Calculated properties

- c-indium oxide, Se at the O position (Se_O), charge +1, spin 1/2, about C1 symmetry, nucleus: O with 4 In at 2.22 to 2.49 Å and 1 Se at 2.36 Å, 2.36 Å from the atom with the most spin: r2SCAN on HSE06 geometries (remark: this charge is never the stable one) ¹⁷O quadrupolar coupling constant CQ -4.56 MHz, net spin within the atom's Voronoi cell 0.344 electrons